GaAs, pair made of carbon replacing arsenic and an arsenic antisite on the gallium site (C_As–As_Ga), charge -1, atom: Ga with 1 C at 2.05 Å and 3 As at 2.49 to 2.52 Å, 2.0 Å from the defect / DFT-r2SCAN / Bader charge of Ga (ground state): 0.81 e / change in the Bader charge of Ga (from the perfect crystal): 0.14 e
one Cs atom on free-standing monolayer 1H-MoS2 with Nb in place of one Mo / RPBE on r2SCAN+rVV10 geometries (remark: the same calculation in r2SCAN+rVV10 missed its lab check) / binding energy (at its deepest site, against the free atom, positive if bound): 3.29 eV / energy relative to the free atom (at the transition state for passing through): 12.36 eV / energy relative to an adatom on the pristine sheet (at its deepest site): -1.91 eV / energy relative to an adatom on the pristine sheet (at the transition state for passing through): 13.74 eV
H + RhH(PF3)4 → H2 + Rh(PF3)4 (abstraction, gas phase) / ωB97M-V//ωB97X-D3(BJ) / Eckart tunneling factor at the highest transition state (100 °C): 1.1 / Eckart tunneling factor at the highest transition state (200 °C): 1.1 / Eckart tunneling factor at the highest transition state (300 °C): 1 / Eckart tunneling factor at the highest transition state (400 °C): 1
amorphous Al2O3 on β-Ga2O3(-201), O atom (bonded to 3 Al at 1.76 to 1.84 Å; 2.2 Å from the defect's centre; 2.8 Å into the amorphous Al2O3 from the interface) at an O vacancy (charge +2; 4.4 Å into the amorphous Al2O3 from the interface) in a stack / HSE06 ΔSCF (remark: atoms' shifts narrowly missed their lab check; one small model of the interface; the glass has partly ordered; includes this model's interface dipole) / core-level O 1s binding-energy shift (relative to the mean line inside the β-Ga2O3 without the defect): 2.67 eV
8-formula-unit perovskite SrZrO3 cell containing 1 Bi and 1 Na in place of Sr atoms, 0 K clamped monodomain response, lowest-energy atomic arrangement found, zero-stress geometry in P1, axes apc ≤ bpc ≤ cpc / r2SCAN+rVV10 with PBEsol's Born charges and ε∞ (remark: not checked against measurements; functionals give different space groups; the cell is polar, so this may be a frozen ferroelectric's response) / permittivity between fields of ±1 MV/cm (along c): 41.5 / polarization induced by 1 MV/cm (along c, in the stiffer sense): 3.51 μC/cm² / energy density stored at 1 MV/cm (along c, in the stiffer sense): 1.74 J/cm³
gas-phase protolysis Ru(C2H5)Cp(CO)2 + CH3CH2OH → Ru(CH3CH2O)Cp(CO)2 + C2H6 / r2SCAN-D4//ωB97X-D3(BJ) (remark: the same calculation in ωB97M-V missed its lab check on activation energies) / activation enthalpy at 298 K (from separated reactants, singlet path): 173.7 kJ/mol
hydroxylated (-111) face of monoclinic-phase HfO2 bearing 2.3 terminal and 2.3 bridging OH groups per square nanometer, Al atom (bonded to 3 N, and to O of the surface) of intact adsorbed Al(NMe2)3, adsorbed at an areal density of 0.76/nm² / HSE06 ΔSCF on r2SCAN+rVV10 geometries (remark: its lab check passed, but had no case like this; its calibration, in a metal, may not carry over) / core-level Al 2p3/2 binding energy (from the vacuum level of the adsorbate-free surface, calibrated to one measured line): 78.29 eV
wurtzite AlN (P63mc), Ge on Al's site next to a vacancy of Al, charge -1, spin 1/2, about Cs symmetry, nucleus: Ge with 4 N at 1.79 to 1.91 Å, part of the defect, 4.9 Å from the atom with the most spin / DFT-HSE06 / quadrupole coupling eQVzz/h of ⁷³Ge: 40.3 MHz / field-gradient asymmetry η: 0.35 / net spin on the atom (in its Voronoi cell): 0.000 electrons
(101) face of α-cristobalite (SiO2) bearing 4.9 single silanols (≡Si–OH) per square nanometre, reaction O-H* + ScCp3 → O-Sc(C5H5)2* + CpH (first ligand exchange), lateral cell size 1.63 nm² / HSE06-D3(BJ)//r2SCAN+rVV10 (remark: not checked against measurements; a ligand has slipped in that state) / adsorption energy before reaction (negative if bound): -1.33 eV
non-crystalline In-Zn oxide of metal composition In:Zn = 1:5, O atom (bonded to 1 In and 2 Zn; to 1 In and 3 Zn without the defect; 3.17 Å from the defect) at interstitial H (charge -1; as H on metal; nearest metals Zn at 1.7 Å, Zn at 1.7 Å, Zn at 1.9 Å, Zn at 3.1 Å and Zn at 3.2 Å) / DFT-r2SCAN (remark: not checked against measurements; a learned potential made the glass; usually not the lowest form at this charge; without the cell's charged background, about 0.2 eV higher per unit of positive charge; with the core hole its sign may differ) / initial-state O 1s binding-energy shift (relative to its element's mean in the defect-free film): 0.15 eV / initial-state O 1s binding-energy shift (relative to the same atom without the defect): 0.01 eV
the reaction Al(acac)I* → Al(acac)* + I* on Al-terminated Ni2Al3(10-11), acac: acetylacetonate / harmonic transition-state theory on r2SCAN+rVV10//rev-vdW-DF2 (remark: the same calculation in rev-vdW-DF2 missed its lab check on barriers; the saddle is mainly another motion than the bond's breaking) / log10 of the forward rate constant in s⁻¹ (200 °C): 7.4 / log10 of the forward rate constant in s⁻¹ (300 °C): 8.4 / log10 of the forward rate constant in s⁻¹ (400 °C): 9.1 / log10 of the backward rate constant in s⁻¹ (300 °C, per site at unit coverages): 9.6
CH3OH* → CH2OH* + H* on Rh(211) already carrying 9.4 × 10¹⁴ CO/cm², lateral cell area: 1.07 nm² / optB88-vdW//rev-vdW-DF2 (remark: the same calculation in rev-vdW-DF2 missed its lab check on clean surfaces' barriers; the barrier may be far too high, as the path may not begin at the reactant's lowest pose; any barrier to entering the layer is left out) / energy of the transition state relative to the gas-phase reactant: 0.33 eV